N on O's site with added H near the interface of amorphous Al2O3 on ZnO(11-20), within ZnO, 2.3 Å from interface no. 1
functional: TASK
remark: one site in one model; shallow levels aren't counted; the passivant doesn't stay bonded at the defect
stable defect charge at EF − EV = 0, with EV that of ZnO: 1 e
equilibrium charge state with EF at the conduction band edge of ZnO: 0.00 e